PbSn5Se6 [C2/m] was studied in WC, where its ΔH_f equals -0.53 eV/atom. tetragonal Cu₉Mn₂Sb [#123] was studied in N12 (remark: doubtful: it includes the strain energy of another functional's geometry), where its ΔH_f equals 0.13 eV/atom. trigonal Pb₂Zr₃HfAs₂ [#156] was studied in HSE06, where its ΔH_f equals -0.75 eV/atom. Within SevenNet-0 (machine-learned potential), Bi2OS2 [P21/c] is found to have a ΔH_f of -0.63 eV/atom. orthorhombic Sn₂BiScCa₂O₉ [#65] was studied in MACE-MPA-0 (machine-learned potential), where its ΔH_f equals -2.25 eV/atom. Within r²SCAN, NbCo2 [I41/amd] (remark: doubtful: it includes the strain energy of another functional's geometry) is found to have a ΔH_f of 0.00 eV/atom. Measurements on NbCo2 (Fd-3m) find a formation enthalpy of -13.7 kcal/mol (298 K). Within PBEsol, rhombohedral SnCdSTe [#160] is found to have a ΔH_f of -0.36 eV/atom. Within AM05, Ba3ScMn2O9 [P-3m1] (remark: doubtful: it includes the strain energy of another functional's geometry) is found to have a ΔH_f of -2.56 eV/atom. Within SCAN, trigonal W₃Si₅C₈ [#156] (remark: doubtful: it includes the strain energy of another functional's geometry) is found to have a ΔH_f of 0.17 eV/atom. hexagonal Cu₂YSb [#194] was studied in MS0, where its ΔH_f equals -0.57 eV/atom. Within r²SCAN, Ca4AsSe2Cl [I4/mmm] is found to have a ΔH_f of -2.13 eV/atom. Within PBEsol, hexagonal Al₃Pd₂Sc [#191] is found to have a ΔH_f of -0.78 eV/atom.